Calculated properties

[PET-OMat-S (machine-learned potential)] LiHfRhPb in F-43m: lowest q = 0 optical phonon frequency ν_opt (minus sign if imaginary) = 124.5 1/cm
[r2SCAN meta-GGA] Ba1 La1 Ni1 O6 Ru1 in I-4: net magnetization = 0.50 μB/atom
[SevenNet-l3i5 (machine-learned potential)] Cr1 Fe2 Pt1 in I-4m2: E_f = -0.03 eV/atom
[HSE06 hybrid DFT] Cr1 Mg3 in I4/mmm: calculated band-gap energy = 0.00 eV
[HSE06 hybrid DFT] Ca3 Se1 Te2 in P-3m1, on the lattice of Ca3STe2: ΘD (elastic) = 285.9 K
[r2SCAN+D3(BJ)] Sc5Ag4Cd in P4/mmm: E_f = -0.30 eV/atom
[PET-OMat-S (machine-learned potential)] Cu1 Ga1 Ni2 in P4/mmm (remark: without LO-TO splitting): highest phonon wavenumber at q = 0 (without LO–TO splitting) = 267 1/cm
[GGA-PBEsol] Ca3 Ge1 O5 in I4/mcm: me* = 0.42 mₑ
[r2SCAN meta-GGA] Co1 Ti1 in P4/mmm, on the lattice of TiIr: net magnetization = 0.41 μB/atom
[HSE06 hybrid DFT] Re2 S1 Se1 Te2 in R3m (remark: doubtful: it includes the strain energy of another functional's geometry): E_f = -0.02 eV/atom
[DFT-LDA] Co1 Ru2 Si1 in F-43m: net magnetization = 0.51 μB/atom
[SevenNet-0 (machine-learned potential)] C6 Nb1 Si4 W1 in P3m1: lowest q = 0 optical phonon frequency ν_opt (minus sign if imaginary) = 56.57 1/cm
[HSE06 hybrid DFT] Au1 Cs5 O2 Te1 in P4/mmm, +1.5% uniaxial strain along [001]: cell volume per atom = 39.6 A^3/atom
[GGA-PBEsol] As1 Cd1 P1 Sn1 in C2: cell volume per atom = 26.5 A^3/atom
[TASK] Be1 Hg2 Te3 in Cmc2_1: optical absorption threshold at 10 per micron = 2.205 eV, reflectance at 589 nm = 32.48 %, RI at 589 nm = 3.612, absorption index k at 589 nm = 0.356, RI at 193 nm = 2.496, absorption index k at 193 nm = 1.829
[PET-OMAD-S (machine-learned potential)] Cd1 Mg1 Sb4 Sn2 in I-4: single-crystal elastic constant C44 = 26.07 GPa, polycrystalline Poisson's ratio ν (Hill average) = 0.300, aggregate compressional wave velocity VP = 3.674 km/s, transverse acoustic velocity vT in polycrystalline form = 1.963 km/s, ΘD (elastic) = 200.9 K
[HSE06 hybrid DFT] La1 Pt1 Si1 Sn2 in I4mm, on the lattice of LaPtGe2Si: calculated band-gap energy = 0.00 eV
[GGA-PBEsol] Co3 Fe1 in Pm-3m (remark: doubtful): net magnetization = 1.86 μB/atom
[GGA-PBEsol] AlGaMgO4 in R3m: E_f = -2.48 eV/atom
[MACE-MPA-0 (machine-learned potential)] Mg5 Pd4 Pt1 in P4/mmm (remark: doubtful: it relaxed to a cell whose proportions differ from the given one's by over 8%): cell volume per atom = 16.0 A^3/atom
[HSE06 hybrid DFT] CrMoN2 in P4/mmm, at 9 GPa (remark: doubtful: the run may have ended in a false, metastable or unconverged electronic or spin state): largest atomic spin magnetic moment = 2.664 Bohr magnetons
[r2SCAN meta-GGA] Si2GeC3 in Cm, +1.6% biaxial strain in the (100) plane: hole effective mass mh* harmonically averaged over directions = 0.609 mₑ, mean in-plane normal stress in the tension-positive convention = 8.668 GPa
[r2SCAN+rVV10] Mg4 Ni1 Sc5 in P4/mmm, +2% uniaxial strain along [001], other dimensions held: calculated band-gap energy = 0.00 eV
[Tersoff (force field)] C4 Si3 in C2/m, +3% shear strain between [100] and [010]: strain energy = 11.75 meV per atom, shear stress σs = 12.94 GPa